{"formula": "MgIr2Cu", "sg": "C2/m", "case": "Ir-193 Moessbauer spectrometry", "xc": "r²SCAN", "Ir isomer shift δ (vs. Ir metal) [mm/s]": 0.24}
{"formula": "Sr2IrAgN", "sg": "P4/mmm", "case": "193Ir Mössbauer spectrum", "xc": "r²SCAN", "Ir isomer shift δ (vs. Ir metal) [mm/s]": 1.51}
{"formula": "Ba3IrIn2", "sg": "C2/c", "case": "Ir-193 Moessbauer spectrometry", "xc": "r²SCAN", "Ir isomer shift δ (vs. Ir metal) [mm/s]": 1.19}
{"formula": "TiIrTe4", "sg": "P2/m", "case": "Ir-193 Moessbauer spectrometry", "xc": "r2SCAN+rVV10", "Ir isomer shift δ (vs. Ir metal) [mm/s]": -0.91}
{"formula": "Y2IrPtIn4", "sg": "Amm2", "case": "Ir-193 Moessbauer spectrometry", "xc": "r²SCAN", "Ir isomer shift δ (vs. Ir metal) [mm/s]": -0.01}
{"formula": "Ba2IrAu", "sg": "P21/m", "case": "193Ir Mössbauer spectrum", "xc": "r²SCAN", "Ir isomer shift δ (vs. Ir metal) [mm/s]": 2.38}
{"formula": "Sc2IrGe2", "sg": "C2/m", "case": "Ir-193 Moessbauer spectrometry", "xc": "r²SCAN", "Ir isomer shift δ (vs. Ir metal) [mm/s]": 0.68}
{"formula": "TmIr", "sg": "Pm-3m", "case": "193Ir Mössbauer spectrum", "xc": "r²SCAN", "Ir isomer shift δ (vs. Ir metal) [mm/s]": 1.20, "quadrupolar splitting for Ir [mm/s]": 0.00}
{"formula": "CaMgIr", "sg": "Pnma", "case": "Ir-193 Moessbauer spectrometry", "xc": "r²SCAN", "Ir isomer shift δ (vs. Ir metal) [mm/s]": 1.59}
{"formula": "Ca2IrPd3As4", "sg": "P-4m2", "case": "Ir-193 Moessbauer spectrometry", "xc": "r²SCAN", "Ir isomer shift δ (vs. Ir metal) [mm/s]": -0.80}
{"formula": "Mg2FeIrO6", "sg": "R3", "case": "Ir-193 Moessbauer spectrometry", "xc": "r²SCAN", "Ir isomer shift δ (vs. Ir metal) [mm/s]": -0.21}
{"formula": "CaIrGe", "sg": "Pnma", "case": "193Ir Mössbauer spectrum", "xc": "r²SCAN", "Ir isomer shift δ (vs. Ir metal) [mm/s]": 0.04}